Computed values

Task: estimate the r²SCAN result for Al1 Cu1 O1 Se1 (space group P2₁/c).
Answer: volume 16 Å³/atom

Q: What does r²SCAN give for Cd5 Gd1 (space group Cmmm)?
A: The volume is 23 Å³/atom.

Q: What does r2SCAN+rVV10 give for Ag2CdGeSe2S2 (space group C2)?
A: The volume is 24 Å³/atom.

Q: What does r²SCAN give for As1 Ir1 La1 (space group I4₁md)?
A: The volume is 22 Å³/atom.

Q: What does r²SCAN give for Cu6 Pt1 (space group R3̄)?
A: The volume is 12 Å³/atom.

Q: What does r²SCAN give for NaZn12 (space group I4/mmm)?
A: The volume is 15 Å³/atom.

Task: estimate the r2SCANh result for ordered Hg₀.₂₅Cd₀.₇₅Te (space group P4̄3m).
Answer: volume 35 Å³/atom

Task: estimate the r2SCAN+rVV10 result for BiIn3Te2 (space group P-3m1).
Answer: volume 30 Å³/atom